Calculated properties

At the mTASK level, CsSiS3 (space group P-1) (-1.5% uniaxial strain along [100]) shows a calculated lowest direct bandgap of 3.938 eV.